First-principles data

formula  system  theory  remark  log10 of the net turnover frequency in s⁻¹ at 150 °C, neglecting competing reactions  log10 of the net turnover frequency in s⁻¹ at 250 °C, neglecting competing reactions  log10 of the net turnover frequency in s⁻¹ at 350 °C, neglecting competing reactions
methylated a-SiO2 slab modeling SiOCH, bearing 2.8 Si-CH3 groups and 1.4 OH groups per nm²  reaction Ru(tmm)(CO)3 → Ru(tmm)(CO)2* + CO (Ru(tmm)(CO)3 = tricarbonyl(trimethylenemethane)ruthenium) at a full inhibitor layer of HCOOH (bound by HCOOH + OH* → CHO2* + H2O; 1.4 per nm²), less one molecule per cell,, 1.45 nm² cell, gas at 10 Pa  transition-state theory on optB88-vdW//r2SCAN+rVV10  not checked against measurements; an unconfirmed saddle; one patch of a glass that a learned potential made; the slab may have a lower form; with estimated vibrations  -13.6  -11.1  -9.4
amorphous Si3N4 with 4.3 NH2 and 4.3 NH per 100 Å² of surface  reaction [C6H4N3]* + Hf(NMe2)4 → NMe2* + [C6H4N3]Hf(NMe2)3 (Hf(NMe2)4 = tetrakis(dimethylamido)hafnium) at a full inhibitor layer of benzotriazole (bound by benzotriazole + NH2* → C6H4N3* + NH3; 3.4 per nm²), 1.16 nm² cell, gas at 10 Pa  transition-state theory on ωB97M-V//r2SCAN+rVV10  not checked against measurements; from a constrained structure, not a true saddle; its edge-sharing tetrahedra may be unusually reactive; one patch of a glass that a learned potential made; the final products' energy is unknown; the slab has a lower form; with estimated vibrations  -32.9  -27.9  -24.5